In4(P2S6)3 (P2_1/c) was studied in AMSET without the carriers' screening of phonons (r2SCAN's bands fitted to HSE06's, with spin-orbit coupling), where its Fröhlich scattering fraction for holes in the impurity-free crystal at 900 K equals 96 %, its thermoelectric power factor (PF) anisotropy ratio, best/worst axis, with hole doping optimized for the best axis (AMSET, T = 900 K) equals 7.4, its maximum p-type power factor along the best axis at 900 K from AMSET equals 3.2 μW/(cm K²), its p-type conductivity at p = 10¹⁹ cm⁻³ and 900 K (AMSET) equals 2 S/cm and its AMSET-calculated mobility at 900 K for a hole concentration of 10¹⁹ cm⁻³ equals 1 cm² V⁻¹ s⁻¹.
Within AMSET without the carriers' screening of phonons (r2SCAN's bands fitted to HSE06's, with spin-orbit coupling), wurtzite-derived magnesium germanium nitride is found to have a Fröhlich scattering fraction for holes in the impurity-free crystal at 900 K of 88 %, a thermoelectric power factor (PF) anisotropy ratio, best/worst axis, with hole doping optimized for the best axis (AMSET, T = 900 K) of 1.6, a maximum p-type power factor along the best axis at 900 K from AMSET of 5.3 μW/(cm K²), a p-type conductivity at p = 10¹⁹ cm⁻³ and 900 K (AMSET) of 3 S/cm and an AMSET-calculated mobility at 900 K for a hole concentration of 10¹⁹ cm⁻³ of 2 cm² V⁻¹ s⁻¹.
Within AMSET without the carriers' screening of phonons (r2SCAN's bands fitted to HSE06's, with spin-orbit coupling), Ba3Sc(CO3)F7 (Cmcm) is found to have a Fröhlich scattering fraction for holes in the impurity-free crystal at 900 K of 81 %, a thermoelectric power factor (PF) anisotropy ratio, best/worst axis, with hole doping optimized for the best axis (AMSET, T = 900 K) of 20.3, a maximum p-type power factor along the best axis at 900 K from AMSET of 0.1 μW/(cm K²), a p-type conductivity at p = 10¹⁹ cm⁻³ and 900 K (AMSET) of 0.00 S/cm and an AMSET-calculated mobility at 900 K for a hole concentration of 10¹⁹ cm⁻³ of 0.0 cm² V⁻¹ s⁻¹.
Na4ZnP2 (R-3m) was studied in AMSET without the carriers' screening of phonons (r2SCAN's bands fitted to HSE06's, with spin-orbit coupling), where its Fröhlich scattering fraction for holes in the impurity-free crystal at 900 K equals 94 %, its thermoelectric power factor (PF) anisotropy ratio, best/worst axis, with hole doping optimized for the best axis (AMSET, T = 900 K) equals 2.4, its maximum p-type power factor along the best axis at 900 K from AMSET equals 10.3 μW/(cm K²), its p-type conductivity at p = 10¹⁹ cm⁻³ and 900 K (AMSET) equals 2 S/cm and its AMSET-calculated mobility at 900 K for a hole concentration of 10¹⁹ cm⁻³ equals 2 cm² V⁻¹ s⁻¹.
Within AMSET without the carriers' screening of phonons (r2SCAN's bands fitted to HSE06's, with spin-orbit coupling), MgBeGe2P4 (I-4) is found to have a Fröhlich scattering fraction for holes in the impurity-free crystal at 900 K of 84 %, a thermoelectric power factor (PF) anisotropy ratio, best/worst axis, with hole doping optimized for the best axis (AMSET, T = 900 K) of 1.1, a maximum p-type power factor along the best axis at 900 K from AMSET of 54.7 μW/(cm K²), a p-type conductivity at p = 10¹⁹ cm⁻³ and 900 K (AMSET) of 44 S/cm and an AMSET-calculated mobility at 900 K for a hole concentration of 10¹⁹ cm⁻³ of 27 cm² V⁻¹ s⁻¹.
Within AMSET without the carriers' screening of phonons (r2SCAN's bands fitted to HSE06's, with spin-orbit coupling), GeSiO3 (R-3) is found to have a Fröhlich scattering fraction for holes in the impurity-free crystal at 900 K of 97 %, a thermoelectric power factor (PF) anisotropy ratio, best/worst axis, with hole doping optimized for the best axis (AMSET, T = 900 K) of 1.1, a maximum p-type power factor along the best axis at 900 K from AMSET of 2.7 μW/(cm K²), a p-type conductivity at p = 10¹⁹ cm⁻³ and 900 K (AMSET) of 12 S/cm and an AMSET-calculated mobility at 900 K for a hole concentration of 10¹⁹ cm⁻³ of 7 cm² V⁻¹ s⁻¹.
Within AMSET without the carriers' screening of phonons (r2SCAN's bands fitted to HSE06's, with spin-orbit coupling), GaAl4Sb5 (Imm2) is found to have a Fröhlich scattering fraction for holes in the impurity-free crystal at 900 K of 83 %, a thermoelectric power factor (PF) anisotropy ratio, best/worst axis, with hole doping optimized for the best axis (AMSET, T = 900 K) of 1.3, a maximum p-type power factor along the best axis at 900 K from AMSET of 46.7 μW/(cm K²), a p-type conductivity at p = 10¹⁹ cm⁻³ and 900 K (AMSET) of 134 S/cm and an AMSET-calculated mobility at 900 K for a hole concentration of 10¹⁹ cm⁻³ of 83 cm² V⁻¹ s⁻¹.
Within AMSET without the carriers' screening of phonons (r2SCAN's bands fitted to HSE06's, with spin-orbit coupling), AgZn2InS4 (I-42m) is found to have a Fröhlich scattering fraction for holes in the impurity-free crystal at 900 K of 93 %, a thermoelectric power factor (PF) anisotropy ratio, best/worst axis, with hole doping optimized for the best axis (AMSET, T = 900 K) of 1.0, a maximum p-type power factor along the best axis at 900 K from AMSET of 13.8 μW/(cm K²), a p-type conductivity at p = 10¹⁹ cm⁻³ and 900 K (AMSET) of 7 S/cm and an AMSET-calculated mobility at 900 K for a hole concentration of 10¹⁹ cm⁻³ of 4 cm² V⁻¹ s⁻¹.
Within AMSET without the carriers' screening of phonons (r2SCAN's bands fitted to HSE06's, with spin-orbit coupling), Si2BP (I-42d) is found to have a Fröhlich scattering fraction for holes in the impurity-free crystal at 900 K of 75 %, a thermoelectric power factor (PF) anisotropy ratio, best/worst axis, with hole doping optimized for the best axis (AMSET, T = 900 K) of 1.0, a maximum p-type power factor along the best axis at 900 K from AMSET of 94.6 μW/(cm K²), a p-type conductivity at p = 10¹⁹ cm⁻³ and 900 K (AMSET) of 105 S/cm and an AMSET-calculated mobility at 900 K for a hole concentration of 10¹⁹ cm⁻³ of 65 cm² V⁻¹ s⁻¹.
Within AMSET without the carriers' screening of phonons (r2SCAN's bands fitted to HSE06's, with spin-orbit coupling), magnesium germanium diphosphide (I-42d) is found to have a Fröhlich scattering fraction for holes in the impurity-free crystal at 900 K of 88 %, a thermoelectric power factor (PF) anisotropy ratio, best/worst axis, with hole doping optimized for the best axis (AMSET, T = 900 K) of 1.1, a maximum p-type power factor along the best axis at 900 K from AMSET of 25.6 μW/(cm K²), a p-type conductivity at p = 10¹⁹ cm⁻³ and 900 K (AMSET) of 28 S/cm and an AMSET-calculated mobility at 900 K for a hole concentration of 10¹⁹ cm⁻³ of 17 cm² V⁻¹ s⁻¹.
SnGeO3 (R-3) was studied in AMSET without the carriers' screening of phonons (r2SCAN's bands fitted to HSE06's, with spin-orbit coupling), where its Fröhlich scattering fraction for holes in the impurity-free crystal at 900 K equals 94 %, its thermoelectric power factor (PF) anisotropy ratio, best/worst axis, with hole doping optimized for the best axis (AMSET, T = 900 K) equals 1.1, its maximum p-type power factor along the best axis at 900 K from AMSET equals 3.0 μW/(cm K²), its p-type conductivity at p = 10¹⁹ cm⁻³ and 900 K (AMSET) equals 14 S/cm and its AMSET-calculated mobility at 900 K for a hole concentration of 10¹⁹ cm⁻³ equals 9 cm² V⁻¹ s⁻¹.
Within AMSET without the carriers' screening of phonons (r2SCAN's bands fitted to HSE06's, with spin-orbit coupling), Al2GeS (I-42d) is found to have a Fröhlich scattering fraction for holes in the impurity-free crystal at 900 K of 89 %, a thermoelectric power factor (PF) anisotropy ratio, best/worst axis, with hole doping optimized for the best axis (AMSET, T = 900 K) of 1.3, a maximum p-type power factor along the best axis at 900 K from AMSET of 44.2 μW/(cm K²), a p-type conductivity at p = 10¹⁹ cm⁻³ and 900 K (AMSET) of 11 S/cm and an AMSET-calculated mobility at 900 K for a hole concentration of 10¹⁹ cm⁻³ of 7 cm² V⁻¹ s⁻¹.
Within AMSET without the carriers' screening of phonons (r2SCAN's bands fitted to HSE06's, with spin-orbit coupling), NbI2Br2 (Immm) is found to have a Fröhlich scattering fraction for holes in the impurity-free crystal at 900 K of 91 %, a thermoelectric power factor (PF) anisotropy ratio, best/worst axis, with hole doping optimized for the best axis (AMSET, T = 900 K) of 2.0, a maximum p-type power factor along the best axis at 900 K from AMSET of 10.7 μW/(cm K²), a p-type conductivity at p = 10¹⁹ cm⁻³ and 900 K (AMSET) of 1 S/cm and an AMSET-calculated mobility at 900 K for a hole concentration of 10¹⁹ cm⁻³ of 1 cm² V⁻¹ s⁻¹.
Ga3AlN4 (Pm) was studied in AMSET without the carriers' screening of phonons (r2SCAN's bands fitted to HSE06's, with spin-orbit coupling), where its Fröhlich scattering fraction for holes in the impurity-free crystal at 900 K equals 94 %, its thermoelectric power factor (PF) anisotropy ratio, best/worst axis, with hole doping optimized for the best axis (AMSET, T = 900 K) equals 1.1, its maximum p-type power factor along the best axis at 900 K from AMSET equals 15.2 μW/(cm K²), its p-type conductivity at p = 10¹⁹ cm⁻³ and 900 K (AMSET) equals 6 S/cm and its AMSET-calculated mobility at 900 K for a hole concentration of 10¹⁹ cm⁻³ equals 4 cm² V⁻¹ s⁻¹.
Within AMSET without the carriers' screening of phonons (r2SCAN's bands fitted to HSE06's, with spin-orbit coupling), SnP2Se6 (R3) is found to have a Fröhlich scattering fraction for holes in the impurity-free crystal at 900 K of 92 %, a thermoelectric power factor (PF) anisotropy ratio, best/worst axis, with hole doping optimized for the best axis (AMSET, T = 900 K) of 49.5, a maximum p-type power factor along the best axis at 900 K from AMSET of 9.3 μW/(cm K²), a p-type conductivity at p = 10¹⁹ cm⁻³ and 900 K (AMSET) of 3 S/cm and an AMSET-calculated mobility at 900 K for a hole concentration of 10¹⁹ cm⁻³ of 2 cm² V⁻¹ s⁻¹.
Within AMSET without the carriers' screening of phonons (r2SCAN's bands fitted to HSE06's, with spin-orbit coupling), FeB2 (Pnma) is found to have a Fröhlich scattering fraction for holes in the impurity-free crystal at 900 K of 95 %, a thermoelectric power factor (PF) anisotropy ratio, best/worst axis, with hole doping optimized for the best axis (AMSET, T = 900 K) of 1.9, a maximum p-type power factor along the best axis at 900 K from AMSET of 117.5 μW/(cm K²), a p-type conductivity at p = 10¹⁹ cm⁻³ and 900 K (AMSET) of 17 S/cm and an AMSET-calculated mobility at 900 K for a hole concentration of 10¹⁹ cm⁻³ of 11 cm² V⁻¹ s⁻¹.
CsSnSe3 (P-1) was studied in AMSET without the carriers' screening of phonons (r2SCAN's bands fitted to HSE06's, with spin-orbit coupling), where its Fröhlich scattering fraction for holes in the impurity-free crystal at 900 K equals 95 %, its thermoelectric power factor (PF) anisotropy ratio, best/worst axis, with hole doping optimized for the best axis (AMSET, T = 900 K) equals 3.2, its maximum p-type power factor along the best axis at 900 K from AMSET equals 2.7 μW/(cm K²), its p-type conductivity at p = 10¹⁹ cm⁻³ and 900 K (AMSET) equals 1 S/cm and its AMSET-calculated mobility at 900 K for a hole concentration of 10¹⁹ cm⁻³ equals 0.0 cm² V⁻¹ s⁻¹.
Within AMSET without the carriers' screening of phonons (r2SCAN's bands fitted to HSE06's, with spin-orbit coupling), ZnBeSe2 (I-42d) is found to have a Fröhlich scattering fraction for holes in the impurity-free crystal at 900 K of 95 %, a thermoelectric power factor (PF) anisotropy ratio, best/worst axis, with hole doping optimized for the best axis (AMSET, T = 900 K) of 1.0, a maximum p-type power factor along the best axis at 900 K from AMSET of 17.1 μW/(cm K²), a p-type conductivity at p = 10¹⁹ cm⁻³ and 900 K (AMSET) of 15 S/cm and an AMSET-calculated mobility at 900 K for a hole concentration of 10¹⁹ cm⁻³ of 10 cm² V⁻¹ s⁻¹.
ZrCuSiAs-type LaZnAsO was studied in AMSET without the carriers' screening of phonons (r2SCAN's bands fitted to HSE06's, with spin-orbit coupling), where its Fröhlich scattering fraction for holes in the impurity-free crystal at 900 K equals 95 %, its thermoelectric power factor (PF) anisotropy ratio, best/worst axis, with hole doping optimized for the best axis (AMSET, T = 900 K) equals 48.1, its maximum p-type power factor along the best axis at 900 K from AMSET equals 22.5 μW/(cm K²), its p-type conductivity at p = 10¹⁹ cm⁻³ and 900 K (AMSET) equals 12 S/cm and its AMSET-calculated mobility at 900 K for a hole concentration of 10¹⁹ cm⁻³ equals 8 cm² V⁻¹ s⁻¹.
Within AMSET without the carriers' screening of phonons (r2SCAN's bands fitted to HSE06's, with spin-orbit coupling), CaMg5Sb4 (P-3m1) is found to have a Fröhlich scattering fraction for holes in the impurity-free crystal at 900 K of 96 %, a thermoelectric power factor (PF) anisotropy ratio, best/worst axis, with hole doping optimized for the best axis (AMSET, T = 900 K) of 2.8, a maximum p-type power factor along the best axis at 900 K from AMSET of 8.7 μW/(cm K²), a p-type conductivity at p = 10¹⁹ cm⁻³ and 900 K (AMSET) of 27 S/cm and an AMSET-calculated mobility at 900 K for a hole concentration of 10¹⁹ cm⁻³ of 16 cm² V⁻¹ s⁻¹.
HgBe2Te3 (Cc) was studied in AMSET without the carriers' screening of phonons (r2SCAN's bands fitted to HSE06's, with spin-orbit coupling), where its Fröhlich scattering fraction for holes in the impurity-free crystal at 900 K equals 95 %, its thermoelectric power factor (PF) anisotropy ratio, best/worst axis, with hole doping optimized for the best axis (AMSET, T = 900 K) equals 1.3, its maximum p-type power factor along the best axis at 900 K from AMSET equals 16.1 μW/(cm K²), its p-type conductivity at p = 10¹⁹ cm⁻³ and 900 K (AMSET) equals 28 S/cm and its AMSET-calculated mobility at 900 K for a hole concentration of 10¹⁹ cm⁻³ equals 17 cm² V⁻¹ s⁻¹.
Within AMSET without the carriers' screening of phonons (r2SCAN's bands fitted to HSE06's, with spin-orbit coupling), bismuth oxyselenide (I4/mmm) is found to have a Fröhlich scattering fraction for holes in the impurity-free crystal at 900 K of 88 %, a thermoelectric power factor (PF) anisotropy ratio, best/worst axis, with hole doping optimized for the best axis (AMSET, T = 900 K) of 10.8, a maximum p-type power factor along the best axis at 900 K from AMSET of 27.2 μW/(cm K²), a p-type conductivity at p = 10¹⁹ cm⁻³ and 900 K (AMSET) of 5 S/cm and an AMSET-calculated mobility at 900 K for a hole concentration of 10¹⁹ cm⁻³ of 3 cm² V⁻¹ s⁻¹.
Within AMSET without the carriers' screening of phonons (r2SCAN's bands fitted to HSE06's, with spin-orbit coupling), Al2SnTe (I-42d) is found to have a Fröhlich scattering fraction for holes in the impurity-free crystal at 900 K of 80 %, a thermoelectric power factor (PF) anisotropy ratio, best/worst axis, with hole doping optimized for the best axis (AMSET, T = 900 K) of 1.2, a maximum p-type power factor along the best axis at 900 K from AMSET of 48.4 μW/(cm K²), a p-type conductivity at p = 10¹⁹ cm⁻³ and 900 K (AMSET) of 53 S/cm and an AMSET-calculated mobility at 900 K for a hole concentration of 10¹⁹ cm⁻³ of 33 cm² V⁻¹ s⁻¹.
chalcopyrite BeSnP2 was studied in AMSET without the carriers' screening of phonons (r2SCAN's bands fitted to HSE06's, with spin-orbit coupling), where its Fröhlich scattering fraction for holes in the impurity-free crystal at 900 K equals 87 %, its thermoelectric power factor (PF) anisotropy ratio, best/worst axis, with hole doping optimized for the best axis (AMSET, T = 900 K) equals 1.0, its maximum p-type power factor along the best axis at 900 K from AMSET equals 61.5 μW/(cm K²), its p-type conductivity at p = 10¹⁹ cm⁻³ and 900 K (AMSET) equals 72 S/cm and its AMSET-calculated mobility at 900 K for a hole concentration of 10¹⁹ cm⁻³ equals 45 cm² V⁻¹ s⁻¹.